First-principles data

compound & space group & functional & remark & direct absorption onset at α = 1 μm⁻¹ [eV] & calculated offset of the absorption onset above the band gap [eV] & direct absorption onset at α = 10 μm⁻¹ [eV] & optical absorption coefficient for vertical transitions at a wavelength of 589 nm [per μm] & ideal solar cell efficiency η (thickness L = 0.5 μm, direct absorption) [%] \\
\hline
Be3Al2Si6O18 beryl & - & r2SCAN shifted to the HSE06 gap & - & 8.15 & 0.92 & 9.27 & 0.00 & 0.0 \\
KOH·H2O & P21/c & r2SCAN shifted to the HSE06 gap & - & 6.75 & 0.45 & 7.65 & 0.00 & 0.0 \\
Rb2LaPmSe4 & P2/m & r2SCAN+rVV10 shifted to the HSE06 gap & 4f levels left out & 3.20 & 0.40 & 3.37 & 0.00 & 2.7 \\
K2HfSi3O9 & P63/m & r2SCAN shifted to the HSE06 gap & - & 7.54 & 0.87 & 7.79 & 0.00 & 0.0 \\
CuZnCl3 & C2/m & r2SCAN+rVV10 shifted to the HSE06 gap & - & 3.62 & 0.32 & 5.43 & 0.00 & 0.9 \\
C17H18O4S & P21 & r2SCAN+rVV10 shifted to the HSE06 gap & - & 4.84 & 0.36 & 5.20 & 0.00 & 0.0 \\
LiAt·H2O & Pmma & r2SCAN+rVV10 shifted to the HSE06 gap & - & 3.83 & 0.34 & 4.62 & 0.00 & 0.2 \\
La3Si6N11 & P4bm & r2SCAN shifted to the HSE06 gap & - & 4.53 & 0.25 & 4.98 & 0.00 & 0.0 \\
NiSe3O9 & Cc & r2SCAN+U shifted to the HSE06 gap & - & 4.26 & 0.09 & 4.41 & 0.00 & 0.0 \\
C2H8Cl2N4NiS2 & Cc & r2SCAN+rVV10 shifted to the HSE06 gap & - & 3.29 & 0.07 & 4.57 & 0.00 & 2.2 \\
NaMnCrCl6 & P-31c & r2SCAN+U shifted to the HSE06 gap & - & 3.39 & 0.07 & 3.50 & 0.00 & 1.1 \\
K2Mg(H2P2O7)2·2H2O & P-1 & r2SCAN shifted to the HSE06 gap & - & 8.22 & 0.86 & 9.19 & 0.00 & 0.0 \\
Cs3BaPb2F9 & P-3m1 & r2SCAN shifted to the HSE06 gap & - & 5.12 & 0.05 & 5.36 & 0.00 & 0.0 \\
Na2LiAg3Cl6 & C2/m & r2SCAN shifted to the HSE06 gap & - & 4.88 & 0.81 & 5.81 & 0.00 & 0.0 \\
ZnH4C4O4 & C2/c & r2SCAN shifted to the HSE06 gap & - & 7.00 & 0.10 & 7.24 & 0.00 & 0.0 \\
Tl3Zn2Cl2F5 & I4/mmm & r2SCAN+rVV10 shifted to the HSE06 gap & - & 4.03 & 0.35 & 4.87 & 0.00 & 0.0 \\